Calculated properties

formula & symmetry & system & method & remark & result \\
\hline
BaCdBiF & P4/nmm, tetragonal & - & PET-MAD-S 1.6 (machine-learned potential) & - & lowest optical phonon frequency at Γ (imaginary shown as negative) 37.84 cm⁻¹ \\
In6Se3S2 & R-3m, rhombohedral & - & PET-OMat-S (machine-learned potential) & - & lowest optical phonon frequency at Γ (imaginary shown as negative) 22.74 cm⁻¹ \\
MgZn5Se6 & R32 & - & MACE-MPA-0 (machine-learned potential) & - & lowest optical phonon frequency at Γ (imaginary shown as negative) -134.8 cm⁻¹ \\
Fe2CoPd & Cmmm, orthorhombic & - & PET-OMat-S (machine-learned potential) & - & lowest optical phonon frequency at Γ (imaginary shown as negative) 89.34 cm⁻¹ \\
C16H20Te2 & P-1, triclinic & - & rVV10 & - & lowest optical phonon frequency at Γ (imaginary shown as negative) 35.71 cm⁻¹ \\
Ba2SrAl2As4 & C2/m, monoclinic & - & PET-MAD-S 1.6 (machine-learned potential) & - & lowest optical phonon frequency at Γ (imaginary shown as negative) 53.04 cm⁻¹ \\
C48H20Cl4 & P-1, triclinic & under an applied pressure of 2 GPa & HSE06+D3(BJ) & doubtful: the cell isn't fully relaxed & lowest optical phonon frequency at Γ (imaginary shown as negative) 44.99 cm⁻¹ \\
YScTl2Te4 & P2/m, monoclinic & - & PET-OMAD-S (machine-learned potential) & - & lowest optical phonon frequency at Γ (imaginary shown as negative) 22.65 cm⁻¹ \\
AcCuTeO6 & P312, trigonal & - & SevenNet-l3i5 (machine-learned potential) & - & lowest optical phonon frequency at Γ (imaginary shown as negative) 96.50 cm⁻¹ \\
Sc5FeAg4 & P4/mmm, tetragonal & - & PET-OMat-S (machine-learned potential) & - & lowest optical phonon frequency at Γ (imaginary shown as negative) 45.60 cm⁻¹ \\
Nb3WFe2 & P4/mmm, tetragonal & - & MACE-MPA-0 (machine-learned potential) & - & lowest optical phonon frequency at Γ (imaginary shown as negative) 77.84 cm⁻¹ \\
Mg2Zn3STe4 & R3m & - & PET-MAD-S 1.6 (machine-learned potential) & - & lowest optical phonon frequency at Γ (imaginary shown as negative) 24.15 cm⁻¹ \\
ordered Ba0.5Sr0.5Si2 & P2/m, monoclinic & - & SevenNet-0 (machine-learned potential) & - & lowest optical phonon frequency at Γ (imaginary shown as negative) 61.04 cm⁻¹ \\
Ag2CuAl & P4/mmm, tetragonal & - & HSE06 & doubtful: it relaxed to a cell whose proportions differ from the given one's by over 8% & lowest optical phonon frequency at Γ (imaginary shown as negative) 87.31 cm⁻¹ \\
Co3Pd5 & P4/mmm, tetragonal & - & PET-OMat-S (machine-learned potential) & - & lowest optical phonon frequency at Γ (imaginary shown as negative) 61.58 cm⁻¹ \\
FeNi5 & P-62m, hexagonal & - & r2SCAN & - & lowest optical phonon frequency at Γ (imaginary shown as negative) 151.2 cm⁻¹ \\
Ga2AlN2P & Imm2, orthorhombic & - & PBEsol & - & lowest optical phonon frequency at Γ (imaginary shown as negative) 148.9 cm⁻¹; strong-absorption edge at α = 10 × 10⁴ cm⁻¹ 2.918 eV; reflectivity R(λ = 589 nm) 26.02 %; n at 589 nm 3.071; extinction coefficient κ (λ = 589 nm) 0.178; n at 193 nm 2.452 \\
Hf6Bi2As & P-62m & - & PET-OMat-S (machine-learned potential) & - & lowest optical phonon frequency at Γ (imaginary shown as negative) 22.05 cm⁻¹ \\
Mg8Pt4Pd2ZnCu & P2/m, monoclinic & - & PET-MAD-S 1.6 (machine-learned potential) & - & lowest optical phonon frequency at Γ (imaginary shown as negative) 43.12 cm⁻¹ \\
HfCuSn & P63/mmc, hexagonal & - & HSE06 & - & lowest optical phonon frequency at Γ (imaginary shown as negative) -64.25 cm⁻¹ \\
Lu3In3Se2S4 & P1, triclinic & - & PET-OMAD-S (machine-learned potential) & - & lowest optical phonon frequency at Γ (imaginary shown as negative) 18.33 cm⁻¹ \\
Zr2TiMg3 & P4/mmm, tetragonal & - & PBEsol & - & lowest optical phonon frequency at Γ (imaginary shown as negative) 100.3 cm⁻¹ \\
Re3P & I-4 & - & SevenNet-l3i5 (machine-learned potential) & - & lowest optical phonon frequency at Γ (imaginary shown as negative) 16.04 cm⁻¹ \\
PbGe3S4 & Pmmm, orthorhombic & - & SevenNet-0 (machine-learned potential) & - & lowest optical phonon frequency at Γ (imaginary shown as negative) -194.2 cm⁻¹ \\
NaMg5 & P6/mmm, hexagonal & - & r2SCAN & - & lowest optical phonon frequency at Γ (imaginary shown as negative) -58.17 cm⁻¹ \\
Cs2HfF4I2 & I4/mmm, tetragonal & - & LDA & - & lowest optical phonon frequency at Γ (imaginary shown as negative) -45.30 cm⁻¹ \\
HfGeO4 & Cmmm, orthorhombic & - & SevenNet-0+D3(BJ) (machine-learned potential) & - & lowest optical phonon frequency at Γ (imaginary shown as negative) 129.3 cm⁻¹ \\
BaLiSi & P63/mmc, hexagonal & - & PBEsol & - & lowest optical phonon frequency at Γ (imaginary shown as negative) 65.55 cm⁻¹ \\
Sc4BiSe3 & I4/mmm & - & SevenNet-0 (machine-learned potential) & - & lowest optical phonon frequency at Γ (imaginary shown as negative) -47.15 cm⁻¹ \\
FePdNi & Amm2, orthorhombic & - & SevenNet-l3i5 (machine-learned potential) & - & lowest optical phonon frequency at Γ (imaginary shown as negative) 85.58 cm⁻¹ \\
β-Mn2V2O7 & C2/m & - & PBEsol+U & - & lowest optical phonon frequency at Γ (imaginary shown as negative) 76.84 cm⁻¹ \\
Ta3Ti4 & I4/mmm, tetragonal & - & PBEsol & - & lowest optical phonon frequency at Γ (imaginary shown as negative) 54.08 cm⁻¹ \\